Simulation summary

compound & space group & functional & net spin moment [μ_B/atom] \\
\hline
Zr3SiO8 & I-42m & r2SCAN & 0.0 \\
Sc$_5$Tl$_3$ & #193 & r2SCAN & 0.0 \\
KBa4B3N6 & Im-3m & r2SCAN & 0.0 \\
1T-silicon ditelluride & #164 & r2SCAN & 0.0 \\